First-principles data

Calculations on Hf substituted at the W position in non-crystalline W36Si14N50 (avg. over sites) with PBEsol on r2SCAN geometries (remark: not checked against measurements; a learned potential made the glass) yield a substitutional defect formation energy (bulk Hf and bulk W reservoirs) of -2.05 eV. With BEEF-vdW on rescaled rev-vdW-DF2 geometries, we obtain for Sc substituting for one Ru atom at a depth of 3.0 Å in Ru(10-10) (remark: the same calculation in rev-vdW-DF2 missed its lab check on pure metals) a formation energy of substitutional Sc on the Ru site (referenced to the elemental solids) of -0.62 eV and a ΔE_seg (this site minus the equivalent site at 4.6 Å depth) of -0.21 eV. Calculations on Ti substituted at the Zr position in non-crystalline Ru50Zr50 (avg. over sites) with PBEsol on r2SCAN geometries (remark: not checked against measurements; a learned potential made the glass; only 1 site gave a value) yield a substitutional defect formation energy (bulk Ti and bulk Zr reservoirs) of 0.26 eV. Calculations on Rh in place of one Si atom 5.3 Å below the Si-terminated ZrSi2(021) surface (axes c < a < b, Rh relaxes off the site) with BEEF-vdW on rescaled rev-vdW-DF2 geometries (remark: the same calculation in rev-vdW-DF2 missed its lab check on pure metals) yield a formation energy of substitutional Rh on the Si site (referenced to the elemental solids) of 0.46 eV. Calculations on Pd in place of one Rh atom 0.8 Å below the Si-terminated MnP-type RhSi(011) surface (axes b < a < c) with BEEF-vdW on rescaled rev-vdW-DF2 geometries (remark: the same calculation in rev-vdW-DF2 missed its lab check on pure metals) yield a formation energy of substitutional Pd on the Rh site (referenced to the elemental solids) of 0.28 eV and a ΔE_seg (this site minus the equivalent site at 3.3 Å depth) of -0.22 eV. Calculations on K substituted at the W position in non-crystalline WSi2 (avg. over sites) with PBEsol on r2SCAN geometries (remark: not checked against measurements; a learned potential made the glass) yield a substitutional defect formation energy (bulk K and bulk W reservoirs) of 3.95 eV. With BEEF-vdW on rescaled rev-vdW-DF2 geometries, we obtain for one Ir atom in Cu(110) (substitutional site, top surface layer) (remark: the same calculation in rev-vdW-DF2 missed its lab check on pure metals) a formation energy of substitutional Ir on the Cu site (referenced to the elemental solids) of 1.16 eV and a ΔE_seg (this site minus the equivalent site at 3.7 Å depth) of 0.97 eV. Calculations on Ga substituted at the Ta position in non-crystalline Ru37Ta37N26 (avg. over sites) with RPBE on r2SCAN geometries (remark: not checked against measurements; a learned potential made the glass; only 2 sites gave a value) yield a substitutional defect formation energy (bulk Ga and bulk Ta reservoirs) of 1.55 eV. Calculations on molybdenum replacing one titanium atom 4.5 Å below the silicon-terminated (021) face of C49-TiSi2 (axis setting a < c < b) with RPBE on rescaled rev-vdW-DF2 geometries (remark: the same calculation in rev-vdW-DF2 missed its lab check on pure metals; the real surface would probably be partly covered by its own adatoms) yield a formation energy of substitutional Mo on the Ti site (referenced to the elemental solids) of 0.94 eV. Calculations on Sc substituting for one Rh atom at a depth of 5.2 Å in Rh(110) with BEEF-vdW on rescaled rev-vdW-DF2 geometries (remark: the same calculation in rev-vdW-DF2 missed its lab check on pure metals; run without spin, though it may be magnetic) yield a formation energy of substitutional Sc on the Rh site (referenced to the elemental solids) of -2.22 eV. With r²SCAN, we obtain for Bi on Ta's site in amorphous Ir45Ta55 (mean over sites) (remark: not checked against measurements; a learned potential made the glass; only 2 sites gave a value) a substitutional defect formation energy (bulk Bi and bulk Ta reservoirs) of 2.66 eV. With rev-vdW-DF2, we obtain for a single fluorine atom in place of Ni in the top plane of the ferromagnetic Ni (100) surface (off-site relaxation of F) (remark: this method missed its lab check on pure metals) an energy to replace nickel with fluorine, using ferromagnetic solid nickel and gas-phase HF minus ½ H2 as reservoirs of -0.09 eV and a ΔE_seg (this site minus the equivalent site at 5.2 Å depth) of -3.06 eV.